* Cs2AgSbBr6 double perovskite: r2SCAN+rVV10 electron density-of-states effective mass 0.71 m_e, lightest principal electron mass 0.28 m_e, electron effective mass in the heaviest direction 0.28 m_e, splitting between the lowest and next conduction bands at the conduction band minimum 2.39 eV, hole density-of-states effective mass 1.01 m_e, hole effective mass in the lightest direction 0.36 m_e
* monoclinic rubidium thallium silver bromide Rb2TlAgBr6 (P2_1/c, No. 14): r2SCAN+rVV10 electron density-of-states effective mass 0.67 m_e, lightest principal electron mass 0.47 m_e, electron effective mass in the heaviest direction 0.76 m_e, splitting between the lowest and next conduction bands at the conduction band minimum 1.62 eV, hole density-of-states effective mass 3.17 m_e, hole effective mass in the lightest direction 0.70 m_e
* monoclinic strontium lanthanum iron nitride SrLaFe2N3 (C2, No. 5): DFT (r2SCAN) electron density-of-states effective mass 7.29 m_e, lightest principal electron mass 3.99 m_e, electron effective mass in the heaviest direction 6.34 m_e, splitting between the lowest and next conduction bands at the conduction band minimum 0.34 eV, hole density-of-states effective mass 3.52 m_e, hole effective mass in the lightest direction 0.68 m_e
* tetragonal silver bismuth oxide Ag3BiO3 (I4_1, No. 80): DFT (r2SCAN) electron density-of-states effective mass 2.45 m_e, lightest principal electron mass 1.00 m_e, electron effective mass in the heaviest direction 2.29 m_e, splitting between the lowest and next conduction bands at the conduction band minimum 0.26 eV, hole density-of-states effective mass 7.26 m_e, hole effective mass in the lightest direction 2.10 m_e
* rhombohedral Pb3Se2Br2 (R-3m, No. 166): DFT (r2SCAN) electron density-of-states effective mass 0.35 m_e, lightest principal electron mass 0.21 m_e, electron effective mass in the heaviest direction 1.28 m_e, splitting between the lowest and next conduction bands at the conduction band minimum 1.30 eV, hole density-of-states effective mass 0.49 m_e, hole effective mass in the lightest direction 0.36 m_e
* TlBa2TaO6 (R-3): DFT (r2SCAN) electron density-of-states effective mass 0.78 m_e, lightest principal electron mass 0.38 m_e, electron effective mass in the heaviest direction 0.38 m_e, splitting between the lowest and next conduction bands at the conduction band minimum 2.06 eV, hole density-of-states effective mass 7.71 m_e, hole effective mass in the lightest direction 0.81 m_e
* monoclinic rubidium iron selenide RbFeSe2 (C2/c, No. 15): r2SCAN+rVV10 electron density-of-states effective mass 4.58 m_e, lightest principal electron mass 2.16 m_e, electron effective mass in the heaviest direction 11.51 m_e, splitting between the lowest and next conduction bands at the conduction band minimum 0.13 eV, hole density-of-states effective mass 1.75 m_e, hole effective mass in the lightest direction 0.63 m_e
* In2TeSe2 (Cm): r2SCAN+rVV10 electron density-of-states effective mass 0.119 m_e, lightest principal electron mass 0.118 m_e, electron effective mass in the heaviest direction 0.14 m_e, splitting between the lowest and next conduction bands at the conduction band minimum 1.22 eV, hole density-of-states effective mass 4.69 m_e, hole effective mass in the lightest direction 0.987 m_e